Task: estimate the transition-state theory on optB88-vdW//r2SCAN+rVV10 result for the reaction [C4H10O3P]* + Ru(tmm)(CO)3 → [C4H10O3P]Ru(tmm)(CO)2* + CO (Ru(tmm)(CO)3 = tricarbonyl(trimethylenemethane)ruthenium) at a full inhibitor layer of butylphosphonic acid (bound by BuPO3H2 + OH* → PC4H10O3* + H2O; 3.4 per nm²) on amorphous SiO2 with 4.1 OH per nm² (1.45 nm² cell, gas at 10 Pa) (remark: not checked against measurements; an unconfirmed saddle; one patch of a glass that a learned potential made; the slab has a lower form; with estimated vibrations).
Answer: Arrhenius activation energy of the reaction from the adsorbed state (250 °C) 1.68 eV, log10 of the rate constant of the reaction from the adsorbed state in s⁻¹ (250 °C) -4.2, log10 of the reverse rate constant in s⁻¹ (250 °C) 7.3 and log10 of the reaction probability per collision (250 °C) -14.6

Q: What does transition-state theory on optB88-vdW//r2SCAN+rVV10 give for the reaction OH* + EtOH → OEt* + H2O (EtOH = ethanol) on β-Si3N4(0001) slab carrying 6.0 OH and 6.0 NH surface groups per nm² (at a gas pressure of 10 Pa, in a 1.50 nm² simulation cell) (remark: r2SCAN+rVV10 missed its lab check on sticking probabilities; the slab has a lower form)?
A: The Arrhenius activation energy of the reaction from the adsorbed state (250 °C) is 2.07 eV, the log10 of the rate constant of the reaction from the adsorbed state in s⁻¹ (250 °C) is -7.9, the log10 of the reverse rate constant in s⁻¹ (250 °C) is -5.7 and the log10 of the reaction probability per collision (250 °C) is -17.7.